Computed values

## amorphous 3:1:2 indium-gallium-zinc oxide, Ga atom (bonded to 5 O; 3.73 Å from the defect) at interstitial H (charge +1; as a hydroxyl; nearest metals Zn at 2.4 Å, In at 2.5 Å, Zn at 2.7 Å, In at 2.8 Å and Ga at 2.8 Å)
LAK on r²SCAN geometries results
remark: such values missed their lab check; a learned potential made the glass
gallium-71 quadrupolar coupling C_Q: -5.5 MHz

## amorphous InGaZnO$_4$, Ga atom (bonded to 4 O; 3.90 Å from the defect) at an O vacancy holding one H (charge -1; as H on metal; the missing O was bonded to 2 Ga and 1 Zn; nearest metals Ga at 1.5 Å, Ga at 1.5 Å, Zn at 2.0 Å, Zn at 3.8 Å and In at 3.8 Å)
HSE06 on r²SCAN geometries results
remark: such values missed their lab check; a learned potential made the glass; metals trap two of the electrons, and in HSE06 such forms are almost never as stable as charge +1
gallium-71 quadrupolar coupling C_Q: -8.5 MHz

## amorphous Ga-Zn-O with Ga:Zn = 1:1, Ga atom (with a share of the trapped electrons; neighbours O at 1.88 and 1.92 Å; H at 1.69 Å; nearest metal Ga at 2.47 Å; 1.09 Å from the defect) at an O vacancy holding one H (charge -1; as H on metal; the missing O was bonded to 2 Ga and 2 Zn; nearest metals Ga at 1.1 Å, Ga at 1.7 Å, Zn at 2.3 Å, Zn at 2.4 Å and Zn at 3.5 Å)
HSE06 on r²SCAN geometries results
remark: such values missed their lab check; a learned potential made the glass; metals trap two of the electrons
gallium-71 quadrupolar coupling C_Q: 14.0 MHz
quadrupole asymmetry parameter η: 0.52

## amorphous 2:3:1 indium-gallium-zinc oxide, Ga atom (bonded to 4 O; 3.96 Å from the defect) at interstitial H (charge +1; as a hydroxyl; nearest metals Zn at 2.3 Å, Zn at 2.4 Å, Ga at 2.4 Å, Ga at 2.5 Å and In at 3.0 Å)
HSE06 on r²SCAN geometries results
remark: such values missed their lab check; a learned potential made the glass
gallium-71 quadrupolar coupling C_Q: 22.3 MHz

## amorphous In-Ga-Zn oxide (In:Ga:Zn = 3:2:1), Ga atom (with a share of the trapped electrons; neighbours O at 1.86, 1.89 and 1.95 Å; nearest metal Zn at 2.71 Å; 1.67 Å from the defect) at an O vacancy (charge 0; the missing O was bonded to 2 In, 1 Ga and 1 Zn; nearest metals Zn at 1.5 Å, Ga at 1.7 Å, In at 2.2 Å, In at 2.7 Å and In at 3.2 Å)
LAK on r²SCAN geometries results
remark: such values missed their lab check; a learned potential made the glass; the sign means little, as η is near 1
gallium-71 quadrupolar coupling C_Q: 13.6 MHz
quadrupole asymmetry parameter η: 0.88

## amorphous In-Ga-Zn oxide (In:Ga:Zn = 1:4:1), Ga atom (bonded to 4 O; 3.55 Å from the defect) at an O vacancy (charge 0; the missing O was bonded to 1 In, 2 Ga and 1 Zn; nearest metals Ga at 1.5 Å, Zn at 1.7 Å, Ga at 2.3 Å, In at 2.3 Å and Ga at 3.5 Å)
LAK on r²SCAN geometries results
remark: such values missed their lab check; a learned potential made the glass
gallium-71 quadrupolar coupling C_Q: 13.3 MHz

## amorphous Ga-Zn-O with Ga:Zn = 2:1, Ga atom (bonded to 6 O; to 4 O without the defect; 3.06 Å from the defect) at interstitial H (charge -1; as a hydroxyl; nearest metals Ga at 2.2 Å, Ga at 2.2 Å, Zn at 2.4 Å, Ga at 2.9 Å and Ga at 3.1 Å)
HSE06 on r²SCAN geometries results
remark: such values missed their lab check; a learned potential made the glass; metals trap two of the electrons
gallium-71 quadrupolar coupling C_Q: -16.5 MHz

## amorphous Ga-Zn-O with Ga:Zn = 5:1, Ga atom (bonded to 5 O at 1.89 to 2.01 Å), quenched sample no. 8, free of defects
HSE06 on r²SCAN geometries results
remark: such values missed their lab check; a learned potential made the glass; the sign means little, as η is near 1
gallium-71 quadrupolar coupling C_Q: 12.5 MHz

## amorphous 1:3:2 indium-gallium-zinc oxide, Ga atom (bonded to 4 O; 2.43 Å from the defect) at interstitial H (charge -1; as H on metal; nearest metals In at 1.8 Å, In at 2.3 Å, Ga at 2.4 Å, Ga at 2.7 Å and Ga at 3.1 Å)
DFT-r2SCAN results
remark: such values missed their lab check; a learned potential made the glass; usually not the lowest form at this charge; includes a lasting rearrangement of the glass
gallium-71 quadrupolar coupling C_Q: 11.6 MHz
quadrupole asymmetry parameter η: 0.69

## amorphous In-Ga-O with In:Ga = 1:5, Ga atom (bonded to 4 O; 2.66 Å from the defect) at an O vacancy holding two H (charge +2; as one H on metal and a hydroxyl; the missing O was bonded to 3 Ga; nearest metals Ga at 1.9 Å, Ga at 1.9 Å, Ga at 3.1 Å, Ga at 3.8 Å and Ga at 3.9 Å)
DFT-r2SCAN results
remark: such values missed their lab check; a learned potential made the glass
gallium-71 quadrupolar coupling C_Q: 16.3 MHz
quadrupole asymmetry parameter η: 0.75

## amorphous In-Ga oxide (In:Ga = 2:1), Ga atom (bonded to 4 O; to 5 O without the defect; 2.12 Å from the defect) at an O vacancy (charge +2; the missing O was bonded to 1 In and 2 Ga; nearest metals Ga at 2.1 Å, In at 2.2 Å, Ga at 2.6 Å, Ga at 2.8 Å and In at 3.6 Å)
LAK on r²SCAN geometries results
remark: such values missed their lab check; a learned potential made the glass; includes a lasting rearrangement of the glass
gallium-71 quadrupolar coupling C_Q: 36.6 MHz

## amorphous Ga$_2$O$_3$, Ga atom (bonded to 5 O at 1.87 to 1.97 Å), quenched sample no. 7, free of defects
HSE06 on r²SCAN geometries results
remark: such values missed their lab check; a learned potential made the glass; the sign means little, as η is near 1
gallium-71 quadrupolar coupling C_Q: 13.1 MHz

## amorphous In-Ga-O with In:Ga = 1:2, Ga atom (bonded to 5 O; 2.98 Å from the defect) at interstitial H (charge +1; as a hydroxyl; nearest metals Ga at 2.3 Å, Ga at 2.5 Å, Ga at 2.6 Å, In at 2.8 Å and In at 2.9 Å)
LAK on r²SCAN geometries results
remark: such values missed their lab check; a learned potential made the glass
gallium-71 quadrupolar coupling C_Q: 14.8 MHz

## amorphous Ga-Zn oxide (Ga:Zn = 1:2), Ga atom (bonded to 5 O at 1.84 to 2.14 Å), defect-free, quenched sample 5
DFT-r2SCAN results
remark: such values missed their lab check; a learned potential made the glass
gallium-71 quadrupolar coupling C_Q: -23.5 MHz
quadrupole asymmetry parameter η: 0.36

## amorphous In-Ga-Zn oxide (In:Ga:Zn = 1:1:2), Ga atom (neighbours O at 1.91, 1.92, 1.95 and 1.96 Å; H at 1.66 Å; nearest metal Ga at 3.17 Å; 1.66 Å from the defect) at interstitial H (charge -1; as H on metal; nearest metals Ga at 1.7 Å, In at 1.9 Å, Zn at 2.8 Å, Zn at 2.9 Å and Zn at 3.2 Å)
LAK on r²SCAN geometries results
remark: such values missed their lab check; a learned potential made the glass; usually not the lowest form at this charge
gallium-71 quadrupolar coupling C_Q: -15.7 MHz
quadrupole asymmetry parameter η: 0.59

## amorphous 3:1:1 indium-gallium-zinc oxide, Ga atom (with a share of the trapped electrons; neighbours O at 1.86, 1.90 and 1.91 Å; nearest metal In at 2.70 Å; 1.71 Å from the defect) at an O vacancy with one H 2.9 Å away (charge -1; as H on metal; the missing O was bonded to 2 In, 1 Ga and 1 Zn; the metals nearest to the vacant site are In at 1.4 Å, Ga at 1.7 Å, In at 2.5 Å, Zn at 2.5 Å and In at 3.6 Å)
LAK on r²SCAN geometries results
remark: such values missed their lab check; a learned potential made the glass; metals trap two of the electrons, and in HSE06 such forms are almost never as stable as charge +1
gallium-71 quadrupolar coupling C_Q: 14.0 MHz
quadrupole asymmetry parameter η: 0.73